Computed values

Calculations on vacancy-mediated Mn diffusion in ScAl (Pm-3m, No. 221) (on Al's site, paired with a vacancy of Al) with PBEsol on r2SCAN geometries yield a magnetic moment of Mn at the transition state of 1.19 μB. With r²SCAN, we obtain for the Mn-Mn pair (Mn on Mo's site) in Mo (Im-3m, No. 229) (108-site supercell, 3.11 Å apart, on lattice sites 3.15 Å apart, sharing 4 host neighbours, parallel moments) (remark: the functionals find different magnetic states; this functional magnetizes the host in some of these cells, perhaps spuriously) a Mn magnetic moment of 3.42 μB. Calculations on a manganese-on-carbon substitution in V2AlC (No. 194) with r²SCAN yield a Mn magnetic moment of 0 μB, an Ω_rel of 12.8 Å³ and a minimum Mn-V distance of 2.05 Å. Calculations on the Mn-H pair (Mn on Co's site and interstitial H) in Co (Fm-3m) (108-site supercell, 3.95 Å apart, sharing 1 host neighbour, H beside 6 Co) with r²SCAN yield a Mn magnetic moment of 3.43 μB and a H magnetic moment of 0.02 μB. Calculations on vacancy-mediated Mn diffusion in Ru2Al3 (I4/mmm, No. 139) (on Ru's site, paired with a vacancy of Ru) with r²SCAN yield a magnetic moment of Mn at the transition state of 3.43 μB, a saddle-point relaxation volume of 6.6 Å³, a shortest Mn–Al separation in the transition-state geometry of 2.65 Å and a shortest Mn–Ru separation in the transition-state geometry of 2.88 Å. Calculations on Mn(i) in Zr (P6_3/mmc, No. 194) with r²SCAN yield a Mn magnetic moment of 0 μB, an Ω_rel of 12.8 Å³ and a minimum Mn-Zr distance of 2.46 Å. Calculations on the solute Mn on the (111) surface of Rh (Fm-3m, No. 225) (unreconstructed, with the B step (close-packed, with a triangular microfacet), on the vicinal (332) surface with terraces 12.3 Å wide, one Mn per 8.0 Å of step, with Mn in place of a step-edge Rh atom) with LDA on rescaled PBEsol geometries yield a Mn magnetic moment of 3.4 μB. With r²SCAN, we obtain for the Mn-C pair (Mn on Cu's site and interstitial C) in CuAl2 (I4/mcm, No. 140) (θ phase structure, 96-site supercell, 3.99 Å apart, sharing 1 host neighbour, C beside 4 Al) (remark: the functionals find different magnetic states) a Mn magnetic moment of 2.73 μB and a C magnetic moment of 0.01 μB.